Computed values

CsNbS4 (C2/c)
functional: r2SCAN+rVV10
field gradient Vzz (Cs): -3.41 ×10²¹ V/m²
field gradient's asymmetry (Cs): 0.51
quadrupole coupling size (Cs): 0.283 MHz
highest NQR line (Cs): 0.059 MHz
field gradient Vzz (Nb): -3.79 ×10²¹ V/m²
field gradient's asymmetry (Nb): 0.82

Co2 Ga3 V1 (P4/mmm)
functional: r2SCAN meta-GGA
field gradient Vzz (V): -0.92 ×10²¹ V/m²
field gradient's asymmetry (V): 0.00
quadrupole coupling size (V): 1.16 MHz
highest NQR line (V): 0.249 MHz
field gradient Vzz (Co): 3.23 ×10²¹ V/m²
field gradient's asymmetry (Co): 0.00

Ag2 Ni1 O2 (C2/m)
functional: r2SCAN meta-GGA
field gradient Vzz (Ag): 5.32 ×10²¹ V/m²
field gradient's asymmetry (Ag): 0.70
field gradient Vzz (Ni): 4.46 ×10²¹ V/m²
field gradient's asymmetry (Ni): 0.30
quadrupole coupling size (Ni): 17.5 MHz
highest NQR line (Ni): 8.86 MHz

I1 Sb5 Sr8 (I-4)
functional: r2SCAN+rVV10
field gradient Vzz (I): 1.37 ×10²¹ V/m²
field gradient's asymmetry (I): 0.00
quadrupole coupling size (I): 22.8 MHz
highest NQR line (I): 6.83 MHz

Gd2RuPt (P4/mmm)
functional: r2SCAN meta-GGA
field gradient Vzz (Gd): 3.04 ×10²¹ V/m²
field gradient's asymmetry (Gd): 0.00
quadrupole coupling size (Gd): 93.3 MHz
highest NQR line (Gd): 46.7 MHz
field gradient Vzz (Ru): 3.51 ×10²¹ V/m²
field gradient's asymmetry (Ru): 0.00

Tl2SnAs2O6 (P-3m1)
functional: r2SCAN+rVV10
field gradient Vzz (Tl): -18.9 ×10²¹ V/m²
field gradient's asymmetry (Tl): 0.00
field gradient Vzz (Sn): 1.52 ×10²¹ V/m²
field gradient's asymmetry (Sn): 0.00
field gradient Vzz (As): -23.5 ×10²¹ V/m²
field gradient's asymmetry (As): 0.00

Ba3 Ga4 Rh4 (I-43m)
functional: r2SCAN meta-GGA
field gradient Vzz (Ga): -10.1 ×10²¹ V/m²
field gradient's asymmetry (Ga): 0.00
quadrupole coupling size (Ga): 41.7 MHz
highest NQR line (Ga): 20.8 MHz

Cs1 F6 Pb2 Rb1 (Amm2)
functional: r2SCAN meta-GGA
field gradient Vzz (Cs): 9.57 ×10²¹ V/m²
field gradient's asymmetry (Cs): 0.47
quadrupole coupling size (Cs): 0.793 MHz
highest NQR line (Cs): 0.166 MHz
field gradient Vzz (Rb): 5.45 ×10²¹ V/m²
field gradient's asymmetry (Rb): 0.10